Calculated properties

Calculations on ZnMg<sub>3</sub>Se<sub>4</sub> in P-43m with HSE03 yield a 50th-percentile optical transition energy of 6.782 eV.
Calculations on B1 magnesium telluride with TPSS yield a 50th-percentile optical transition energy of 4.402 eV.
With G0W0+BSE, we obtain for SnGeSe<sub>4</sub> in I-4 (superlattice with 1/1 periodicity) a 50th-percentile optical transition energy of 5.074 eV.
With HSE06, we obtain for Ge in P43212 a 50th-percentile optical transition energy of 2.949 eV.
With HSE06, we obtain for Ag<sub>2</sub>SiSSe<sub>2</sub> in Cmc2<sub>1</sub> a 50th-percentile optical transition energy of 6.233 eV.
With HSE06, we obtain for Al<sub>2</sub>SbAs in Cmmm (superlattice with 1/1 periodicity) a 50th-percentile optical transition energy of 4.764 eV.
Calculations on AlInGaScN<sub>4</sub> in P1 (superlattice with 2/2 periodicity) with DD-r²SCANH yield a 50th-percentile optical transition energy of 8.087 eV.
With HSE06, we obtain for Al<sub>2</sub>S<sub>2</sub>Te in I4<sub>1</sub>md a 50th-percentile optical transition energy of 6.907 eV.